Crystal & Symmetry & Case & Functional & Remark & Result \\
\hline
Tl4ZrS4 & C2/m & Ca(Tl) (4-fold site), 1 in 12 & HSE06 & doubtful: the k-mesh, or the interpolation on it, may be too coarse & calculated width of the largest electronic gap close to EF 1.641 eV; calculated occupied-unoccupied gap 0.000 eV; M_tot per cell 1 Bohr magnetons; highest spin moment of any atom 0.116 Bohr magnetons \\
Ta2NbW3 & Cmmm & (010) facet, 13.6 Å film & HSE12 & - & calculated E_gap 0.0 eV \\
AuZn2Ga & P4/mmm & (110) facet, 7.4 Å film & PBEsol & doubtful & electronic DOS in a window of about ±0.2 eV centered on the Fermi energy 0.269 states/eV per atom \\
potassium manganese trichloride & P4/mbm & - & r2SCAN & not the ground state; doubtful & harmonic mean of the directional hole effective masses 0.740 m₀ \\
CaAuZn3 & Cmcm & - & HSE06 & doubtful: it includes the strain energy of another functional's geometry & heat of formation -0.3 eV atom⁻¹ \\
VMo3 & Fm-3m & - & HSE06 & - & calculated E_gap 0.0 eV \\
Pd3Te2Se2 & Cm & - & r2SCAN & - & vt (polycrystal) 1.696 km/s; ΘD (elastic) 204.2 K \\
AsSeCl & P3m1 & 2D sheet, 2 layers & rev-vdW-DF2 & - & calculated Eg^dir 0.953 eV \\